Simulation summary

WC gives Co2Ni2In2BiSb (Pm) (1 + 1 superlattice) a density of states within about 0.4 eV of the Fermi energy of 0.767 states/eV per atom.
r²SCAN predicts that Au4InLa (F-43m) has a volume per atom of 21.2 Å³/atom.
LDA (VWN) predicts that Mg2YSiGe (Cmmm) (1 + 1 superlattice) has a computed band gap of 0.00 eV.
r²SCAN predicts that HfRh2AsP (P-3m1) (2 + 2 superlattice) has a ΔEf of -0.88 eV atom⁻¹.
PBEsol gives FeNi2Pd (P4/mmm) a ΔEf of -0.05 eV atom⁻¹.
r²SCAN gives ordered Mo0.5W0.5CrNi (Imm2) ((1,1) superlattice) a ΔEf of 0.17 eV atom⁻¹.
SevenNet-l3i5 (machine-learned potential) predicts that ordered Ta2.5Nb2.5Mn (Pmmm) ((1,1) superlattice) has a volume per atom of 17.2 Å³/atom.
r²SCAN gives InO3Sb (R3c) a ΔEf of -1.60 eV atom⁻¹.
HISS+SOC gives Ir4In3Pb3 (P2/m) (1 + 1 superlattice) a computed band gap of 0.00 eV.
r2SCAN+rVV10 predicts that Ce2IrPtSi2 (Imm2) ((1,1) superlattice) (remark: doubtful: it includes the strain energy of another functional's geometry) has a ΔEf of -1.08 eV atom⁻¹.
EV93 predicts that AgC4CuN6 (Amm2) ((2,2) superlattice) has an electron effective mass of 0.51 m_0.
r²SCAN predicts that GeLa2PTe2Y2 (Cmm2) ((2,2) superlattice) has a density of 5.764 g/cm³, an avg. NN distance rNN of 3.024 Å, a cell length a of 8.715 Å, a b lattice parameter of 12.34 Å, a cell parameter along the c axis of 8.727 Å and an average distance from La to its 6 nearest neighbors of 3.129 Å.
HSE06 predicts that AsTe (Fm-3m) (remark: doubtful: it includes the strain energy of another functional's geometry) has a ΔEf of 0.17 eV atom⁻¹.
PBEsol gives Ga2Ir (C2/m) a density of states within about 0.4 eV of the Fermi energy of 0.264 states/eV per atom.
HSE06+D3(BJ) gives HfTiTe4 (P2/m) a density of states within about 0.4 eV of the Fermi energy of 0.246 states/eV per atom.
MACE-MPA-0 (machine-learned potential) predicts that ordered Zr0.5Ti0.5Pd2 (Cmmm) has a K0 of 146 GPa.